r²SCAN on HSE06 geometries run on alpha-Al2O3, yttrium-zirconium pair (Y_Al–Zr_Al), charge 0, spin 1/2, about C3 symmetry, nucleus: Al with 6 O at 1.84 to 2.01 Å, 3.52 Å from the atom with the most spin, mean of 3 alike finished: quadrupole coupling constant C_Q(²⁷Al) = -4.34 MHz, site spin magnetisation (Voronoi-cell integration) = 0.001 electrons
r²SCAN on HSE06 geometries run on AlN, aluminum-site osmium, charge 0, spin 1/2, about Cs symmetry, nucleus: Al with 4 N at 1.88 to 1.90 Å, 3.15 Å from the atom with the most spin, mean of 2 alike finished: quadrupole coupling constant C_Q(²⁷Al) = -1.80 MHz, site spin magnetisation (Voronoi-cell integration) = 0.008 electrons